Q: What does ωB97X-D3(BJ) give for the transition state of the gas-phase silylation PtCl2(CO)2 + SiH4 → Pt(SiH3)Cl(CO)2 + HCl (singlet path, step 2 of 2)?
A: The Pt-Cl distance (bond that the reaction breaks) is 2.51 Å, the Pt-Cl Mayer bond order (bond that the reaction breaks) is 0.42, the H-Si distance (bond that the reaction breaks) is 3.26 Å, the H-Si Mayer bond order (bond that the reaction breaks) is 0.00, the Pt-Si distance (bond that the reaction forms) is 2.36 Å and the Pt-Si Mayer bond order (bond that the reaction forms) is 0.82.

Q: What does r²SCAN+rVV10 give for single Na atom on freestanding 1H-WSe2 monolayer with two adjacent Se column vacancies (four Se atoms missing) (where it lands)?
A: The Bader charge of Na is 0.88 e, the Hirshfeld moment of Na is 0.00 μB, the net spin moment is 1 μB and the shortest Na-W distance is 3.23 Å.

Q: What does r²SCAN+rVV10 give for the band of the wag of NH2 bonded to two Si (one mode per cell) at the reacting site before the step N-MoF5* + NH3 → N-MoF4(NH2)* + HF (earlier: MoF6 binds at N-H and loses F as HF; one surface proton had also moved) on β-Si3N4(0001) with NH2 and NH coverages of 6.0 and 6.0 nm⁻² (1.5 nm² cell)?
A: The share of the named motion in the band is 79 %.

Task: estimate the LAK on r²SCAN geometries result for a Zn atom (bonded to 3 O; 2.39 Å from the defect) at interstitial H (charge +1; as a hydroxyl; nearest metals Ga at 2.2 Å, Zn at 2.3 Å, Zn at 2.4 Å, In at 3.1 Å and Ga at 3.1 Å) in amorphous InGaZnO4 with a low mass density of 4.75 g cm⁻³ (remark: such values missed their lab check; a learned potential made the glass; includes a lasting rearrangement of the glass).
Answer: quadrupole coupling C_Q of ⁶⁷Zn 40.6 MHz

Task: estimate the r²SCAN+rVV10//rev-vdW-DF2 result for the reaction Ti(CH3CH(CH3)O)* → Ti* + CH3CH(CH3)O* on Al-terminated Al3Ti(110) (remark: the same calculation in rev-vdW-DF2 missed its lab check; the program warned about an electronic state).
Answer: activation barrier from the adsorbed reactant 1.07 eV

Task: estimate the RPBE//rev-vdW-DF2 result for the reaction CH3CH* → CH2CH* + H* on Ni-terminated δ-Ni2Si(100) (axes b < a < c) (remark: not checked against measurements).
Answer: reaction energy (each species adsorbed separately) 0.05 eV

Q: What does transition-state theory on optB88-vdW//r²SCAN+rVV10 give for the reaction [C4H10O3P]H* + HfI4 → [C4H10O3P]HfI3* + HI at a full inhibitor layer of butylphosphonic acid (bound by BuPO3H2 + OH* → PC4H10O3* + H2O; 3.3 per nm²) on a-HfO2 (6.7 OH/nm²) (1.19 nm² cell, gas at 10 Pa) (remark: not checked against measurements; one patch of a glass that a learned potential made; with estimated vibrations)?
A: The Arrhenius activation energy of desorption of the gaseous product (250 °C) is 0.51 eV and the log10 of the rate constant of desorption of the gaseous product in s⁻¹ (250 °C) is 10.5.

Q: What does r²SCAN+rVV10 give for a capacitor at V = 0 (film: wurtzite Al0.67Sc0.33N (0001), both electrodes: HfN (111) with N termination) (8 cation planes thick, ordered alloy with zigzag chains of the rarer cation, rock-salt HfN strained to fit the film, abrupt single-domain model) (remark: the same calculation in HSE06 missed its lab check; an electrode reconstructed)?
A: The electron barrier (interface that the polarization points away from) is 1.91 eV, the electron barrier (interface that the polarization points toward) is 1.08 eV, the hole barrier (interface that the polarization points away from) is 1.22 eV and the hole barrier (interface that the polarization points toward) is 2.05 eV.

Task: estimate the HSE06 (partly with r²SCAN force constants) + T-matrix and Boltzmann transport result for substitutional Sb on the As site in zinc-blende boron arsenide (neutral, 1e20 defects/cm³) (remark: the same calculation in r2SCAN missed its lab check).
Answer: mean phonon-defect scattering rate (1.5 THz) 0.11 ns⁻¹, mean phonon-defect scattering rate (2 THz) 0.41 ns⁻¹, mean phonon-defect scattering rate (3 THz) 4.4 ns⁻¹, mean phonon-defect scattering rate (4 THz) 55 ns⁻¹, mean phonon-defect scattering rate (6 THz) 33 ns⁻¹ and mean phonon-defect scattering rate (8 THz) 20 ns⁻¹

Task: estimate the PBE0-D3(BJ)//ωB97X-D3(BJ) result for the gas-phase dissociative electron attachment e⁻ + Mo(CO)4(CNMe) → Mo(CO)3(CNMe)⁻ + CO (CNMe: methyl isocyanide) (remark: not checked against measurements).
Answer: thermochemical threshold energy at 0 K 0.43 eV

Task: estimate the r²SCAN with HSE06 band edges result for substitutional Ce on the Zn site in wurtzite zinc oxide (remark: not checked against measurements).
Answer: zero phonon line (hole capture at charge +1) 1.66 eV, relaxation energy (hole capture at charge +1) 0.50 eV, mean phonon energy (hole capture at charge +1) 62 meV, lower bound on the Huang Rhys factor (hole capture at charge +1) 8.0, classical barrier to nonradiative capture (hole capture at charge +1) 0.68 eV and emission width at 300 K (hole capture at charge +1) 0.45 eV

Task: estimate the transition-state theory on r²SCAN+rVV10 result for the reaction N-H* + HfCp2Me2 → N-Hf(C5H5)Me2* + CpH (HfCp2Me2 = bis(cyclopentadienyl)dimethylhafnium) on AlN(0001) surface terminated by NH2 on three quarters of the top Al and by NH3 on the remaining quarter (1.00 nm² cell, gas at 10 Pa) (remark: this method missed its lab check on sticking probabilities; crowded by its periodic images; the polar slab has an unscreened field).
Answer: log10 of the prefactor of the reaction from the adsorbed state in s⁻¹ (250 °C) 11.6 and log10 of the rate constant of the reaction from the adsorbed state in s⁻¹ (250 °C) -12.6

Q: What does a collision-limit estimate on CCSD(T)//PBE0-D3(BJ) give for the gas-phase reaction OsO4 → OsO3 + O (remark: not checked against measurements)?
A: The log10 of an upper bound on the high-pressure rate constant in s⁻¹ (200 °C) is -28.5, the log10 of an upper bound on the high-pressure rate constant in s⁻¹ (300 °C) is -20.3 and the log10 of an upper bound on the high-pressure rate constant in s⁻¹ (400 °C) is -14.6.

Q: What does HSE06 (relaxed in HSE06) give for interstitial O in amorphous In-Zn oxide (In:Zn = 1:3) (at a site where it rests at charge 0 as a peroxide ion, with O bonded to Zn at 2.08 Å, In at 2.27 Å, and O bonded to Zn at 2.02 Å, Zn at 2.02 Å, Zn at 2.05 Å) (remark: a learned potential made the glass; not checked against measurements, and a related check on crystals missed; the RPA puts such levels lower in energy; one site in one model; includes a lasting rearrangement of the glass)?
A: The transition level below conduction band (0/-2) is 0.65 eV.

Q: What does r²SCAN+rVV10 give for wurtzite ZnO alloyed with Mg at 33.3% of the cation sites (stress-free, one quasi-random Zn32Mg16O48 cell)?
A: The mean Bader charge of Zn is 1.28 e, the mean Bader charge of Mg is 1.73 e and the mean Bader charge of O is -1.43 e.

Task: estimate the r²SCAN-D4//ωB97X-D3(BJ) result for vapor-phase Al(NH2)2 splitting into neutral Al(NH2) and NH2 fragments (remark: not checked against measurements).
Answer: bond dissociation energy at 0 K 2.78 eV

Q: What does r²SCAN+rVV10//rev-vdW-DF2 give for cyclo-CCCH2CHCHCHCHCH2 adsorbed on the Al/Ir-terminated IrAl(110) surface (remark: the same calculation in rev-vdW-DF2 missed its lab check)?
A: The formation energy (against CH4(g) and H2(g)) is 8.16 eV.

Task: estimate the ωB97X-D3(BJ) result for gaseous CuCp(N2) (name: (cyclopentadienyl)(dinitrogen)copper).
Answer: Cu-C distance (center to ligand) 2.197 Å, Cu-N distance (center to ligand) 1.845 Å and Cp-Cu-N angle 180 degrees

Task: estimate the DD-r²SCAN result for interstitial N in diamond cubic Si [Fd-3m] (net spin 1 μB at charge 0 and 0 μB at charge -1, in a metastable form at charge -1).
Answer: mass-weighted displacement ΔQ between the charge states (0/-1) 2.35 amu^½ Å and largest displacement of an atom between the charge states (0/-1) 0.28 Å

Task: estimate the ωB97X-D3(BJ) result for gaseous NSi2H6⁻ (singlet, anion of: disilylaminyl radical).
Answer: Hirshfeld charge on each SiH3 group -0.19 e and Hirshfeld charge on the N atom -0.62 e

Q: What does PBEsol give for wurtzite Al0.67Sc0.33N alloyed with B at 8.33% of the cation sites ((0001) film at +2% biaxial strain, one quasi-random Al28Sc16B4N48 cell, single domain) (remark: the same calculation in r2SCAN+rVV10 missed its lab check)?
A: The piezoelectric constant d33,f of a clamped film (along its normal) is 24.47 pm/V.

Q: What does r²SCAN+rVV10 give for wurtzite-structure GaN containing 16.7 at.% calcium and 16.7 at.% silicon relative to total cations (stress-free, one quasi-random Ga32Ca8Si8N48 cell, uniform polarization reversal through the layered hexagonal structure)?
A: The mean travel of the anions relative to the cations is 1.250 Å and the effective charge of an anion over its travel is -3.00 e.

Q: What does PBE0-D3(BJ)//ωB97X-D3(BJ) give for gaseous Si(NsBu2) (name: (di-sec-butylamido)silicon) (remark: not checked against measurements; a ground state's spin is unsure)?
A: The adiabatic electron affinity is 0.30 eV and the anion vertical detachment energy is 0.41 eV.

Q: What does r²SCAN-D4//ωB97X-D3(BJ) give for the electron-induced dipolar dissociation of gaseous ZrCl(OH) into ZrCl⁺ and OH⁻ (remark: not checked against measurements; a ground state's spin is unsure)?
A: The thermochemical threshold energy at 0 K is 10.57 eV.